Calculated properties

* InGaSe3 (indium gallium selenide) (R3m), 2D sheet, 1 layer: PBE+D3(BJ) directional harmonic mean hole mass ⟨1/m_h*⟩⁻¹ 0.478 m0
* Cd4Mg2Zn2Se3Te5 (Pm): r2SCAN directional harmonic mean hole mass ⟨1/m_h*⟩⁻¹ 0.311 m0, mixing energy relative to Cd4Zn4Se3Te5 and Cd4Mg4Se3Te5 in the Pm structure 15.09 meV atom⁻¹
* ScZr2TaO8 (scandium zirconium tantalum oxide) (I-4): PBE directional harmonic mean hole mass ⟨1/m_h*⟩⁻¹ 1.786 m0
* ordered Sn0.75Ge0.25O (I4mm), 2D sheet, 1 layer: TPSS (remark: doubtful) directional harmonic mean hole mass ⟨1/m_h*⟩⁻¹ 6.071 m0
* SnGeSi4 (Imm2): GLLB-SC directional harmonic mean hole mass ⟨1/m_h*⟩⁻¹ 0.188 m0
* InGaAl2O6 (indium gallium aluminum oxide) (Cm): PW91 directional harmonic mean hole mass ⟨1/m_h*⟩⁻¹ 2.708 m0
* Sc2Al3InN6 (scandium aluminum indium nitride) (C2/m): r2SCAN (remark: doubtful) directional harmonic mean hole mass ⟨1/m_h*⟩⁻¹ 0.615 m0
* ordered W0.5Mo0.5O2 (Cm): r2SCAN+rVV10 directional harmonic mean hole mass ⟨1/m_h*⟩⁻¹ 0.478 m0
* TiSn2S6 (titanium tin sulfide) (C2/m): GLLB-SC directional harmonic mean hole mass ⟨1/m_h*⟩⁻¹ 0.561 m0
* BN (P-6m2), 2D sheet, 3 layers: GLLB-SC directional harmonic mean hole mass ⟨1/m_h*⟩⁻¹ 1.627 m0
* GaVC2 (gallium vanadium carbide) (R3m): LDA directional harmonic mean hole mass ⟨1/m_h*⟩⁻¹ 0.810 m0
* HfTi2Si3C6 (Cm): PBE (remark: doubtful) directional harmonic mean hole mass ⟨1/m_h*⟩⁻¹ 1.208 m0
* ScGaIn2O6 (scandium gallium indium oxide) (R3): RPBE directional harmonic mean hole mass ⟨1/m_h*⟩⁻¹ 2.034 m0
* ZnSiO3 (C2/m): PBE+rVV10L (remark: doubtful) directional harmonic mean hole mass ⟨1/m_h*⟩⁻¹ 1.529 m0
* GeBiSbTe4 (R3m): LDA directional harmonic mean hole mass ⟨1/m_h*⟩⁻¹ 0.058 m0
* Li2CuMoWO8 (P1): PBE (remark: doubtful) directional harmonic mean hole mass ⟨1/m_h*⟩⁻¹ 1.826 m0